Simulation summary

amorphous Si0.68Al0.19Zr0.13O0.586N0.879 by r²SCAN+rVV10 (remark: a learned potential made the glass) -> density 3.262 g/cm³, Young's modulus 170 GPa, mean coordination of the cations 4.27, mean bond length 1.813 Å, formation energy -1.89 eV/atom
amorphous 53.8In2O3·32.3SiO2·13.8ZnO by DFT (r2SCAN) (remark: a learned potential made the glass) -> static dielectric constant 13.2
amorphous Si25B20C35N20 (at.%, density 2.934 g/cm³) by r²SCAN+rVV10 (remark: a learned potential made the glass) -> Young's modulus 316 GPa, mean coordination 3.68, mean bond length 1.702 Å, formation energy -0.146 eV/atom, pressure 3.7 GPa
amorphous Hf84Lu16 oxynitride with 25% N by r²SCAN+rVV10 (remark: a learned potential made the glass) -> density 9.778 g/cm³, Young's modulus 148 GPa, mean coordination of the cations 6.16, mean bond length 2.148 Å, formation energy -3.20 eV/atom
amorphous Ti89Nb11 oxide by DFT (r2SCAN) (remark: a learned potential made the glass) -> static dielectric constant 33.6
amorphous Si30N30H40 (at.%, density 2.188 g/cm³) by r²SCAN with HSE06's shift (remark: a learned potential made the glass; this method failed a lab check: refractive index) -> refractive index at 633 nm 1.917
amorphous Sb26Ge12S49Se13 by r²SCAN+rVV10 (remark: a learned potential made the glass) -> density 3.846 g/cm³, Young's modulus 18.0 GPa, mean coordination 2.53, mean bond length 2.424 Å, formation energy -0.237 eV/atom
amorphous 83.7TiO2·16.3Bi2O3 by r²SCAN+rVV10 (remark: a learned potential made the glass) -> density 5.658 g/cm³, Young's modulus 92.1 GPa, mean coordination of the cations 5.80, mean bond length 2.071 Å, formation energy -2.83 eV/atom
amorphous 82.2TiO2·11.1Nb2O5·6.7PbO by r²SCAN+rVV10 (remark: a learned potential made the glass) -> density 4.489 g/cm³, Young's modulus 104 GPa, mean coordination of the cations 5.74, mean bond length 1.998 Å, formation energy -3.12 eV/atom
amorphous Si69B18Zr13 oxynitride with 58% N by DFT (r2SCAN) (remark: a learned potential made the glass) -> static dielectric constant 8.11
amorphous Si76Y24 oxynitride with 8% N by DFT (r2SCAN) (remark: a learned potential made the glass) -> static dielectric constant 7.59
amorphous Nb47Ti47Si6 oxide by r²SCAN+rVV10 (remark: a learned potential made the glass) -> density 4.094 g/cm³, Young's modulus 83.9 GPa, mean coordination of the cations 5.40, mean bond length 1.922 Å, formation energy -3.04 eV/atom
amorphous Ta31Ti31Si17Te21 oxide by r²SCAN with HSE06's shift (remark: a learned potential made the glass) -> calculated Tauc gap 4.18 eV, refractive index at 633 nm 2.059
amorphous Sb40Te10Se50 (at.%) by DFT (r2SCAN) (remark: a learned potential made the glass) -> static dielectric constant 33.9
amorphous Si64B24Al7Na5 oxide by r²SCAN+rVV10 (remark: a learned potential made the glass) -> density 2.160 g/cm³, Young's modulus 45.5 GPa, mean coordination of the cations 3.80, mean bond length 1.644 Å, formation energy -2.85 eV/atom
amorphous Si95P5 oxide by r²SCAN with HSE06's shift (remark: a learned potential made the glass) -> calculated Tauc gap 7.59 eV, refractive index at 633 nm 1.464